Calculated properties

Formula & System & Theory & Remark & Energy barrier ΔE for ferroelectric switching [meV per 4-atom cell] \\
\hline
single layer PbSnS$_{2}$ of SnS type (upper: Sn and S, lower: Pb and S) & fixed-lattice uniform reversal & LDA & not checked against measurements & 1.00 \\
an SnS-type monolayer of SnSiSSe (Si and S above, Sn and Se below) & uniform polarization reversal at fixed lattice & LDA & not checked against measurements; the gap closes away from the polar form, so it's sensitive to the k-mesh & 459.53 \\